Compound, Case, Theory, Remark, ¹³⁹La Fermi contact hyperfine coupling [MHz], b(¹³⁹La) (A∥ = a_iso + 2b) [MHz]
A-type lanthana, "zinc-for-lanthanum substitution, charge +1, spin 1, about Cs symmetry, nucleus: La with 7 O at 2.34 to 2.79 Å, 2.79 Å from the atom with the most spin, mean of 2 alike", DD-PBE0 on HSE06 geometries, "a lower, rearranged state exists; the isotropic part lacks core polarization", -5.78, -0.54